First-principles data

CdBaK2As2 (Pmc21, orthorhombic); r2SCAN+rVV10 shifted to the HSE06 gap; refractive index n_a at 589 nm: 3.70; b-axis refractive index at 589 nm: 3.30; refractive index for 589 nm light polarised parallel to the c-axis: 3.46
IrMnCrTi (F-43m, cubic); r2SCAN; density of electronic states at ε_F: 0.029 per eV per atom
LaSi5 (C2/m); r2SCAN; B_0: 61 GPa
C16H20N10O8Zn (P-1); r2SCAN + spin-orbit coupling; SOC-induced valence-band spin splitting: 0.00 meV; valence-band spin-splitting constant: 0.00 eV Å; magnitude of the conduction-band spin splitting: 0.00 meV; k-linear conduction-band spin-splitting coefficient: 0.00 eV Å
V2Te2O7F2 (P-1, triclinic); r2SCAN+U+rVV10; B_0: 51 GPa
Co3Li2O6 (Cc, monoclinic); HSE06; theoretical minimum direct band gap: 2.69 eV
NiSc2 (Fd-3m, cubic); r2SCAN; optical dielectric constant (real part, 633 nm): 5.6; imaginary part of the dielectric constant at a wavelength of 633 nm: 20
NaTlS2O7 (P-1); r2SCAN; electron occupation of the 2p subshell per oxygen atom: 4.8; occupied O 2p band center relative to the valence band maximum: -2.86 eV
Hg2GeS (R3m, rhombohedral); r2SCAN+rVV10; occupied S 3p band center relative to the valence band maximum: -3.96 eV
Sn2Mg6Ge (P-3m1, trigonal); r2SCAN; non-SOC r2SCAN band gap: 0.26 eV
Sc4GeAs2Se (P2/m); HSE06; theoretical energy band gap: 0.0 eV
SnY2F8 (C2/m, monoclinic); r2SCAN; electron occupation of the 4d subshell per yttrium atom: 0.9; occupied Y 4d band center relative to the valence band maximum: -3.54 eV; electron occupation of the 5s subshell per tin atom: 1.9; occupied Sn 5s band center relative to the valence band maximum: -2.57 eV; electron occupation of the 5p subshell per tin atom: 0.6; occupied Sn 5p band center relative to the valence band maximum: -3.56 eV
Cs5Ac2F12 (C2/m); r2SCAN; electron occupation of the 2p subshell per fluorine atom: 5.6; band center ε_2p − E_F of occupied F states: -0.89 eV
Pt3Mg2Si2 (R3m, rhombohedral); r2SCAN; theoretical band gap with SOC: 0.00 eV
Sr2Pt5Ge3 (Ibam); r2SCAN; density of electronic states at ε_F: 0.39 per eV per atom
K2Na(O2)4 (P-1); r2SCAN; mean K Bader volume: 19.3 Å³; mean Na Bader volume: 7.8 Å³; mean O Bader volume: 15.3 Å³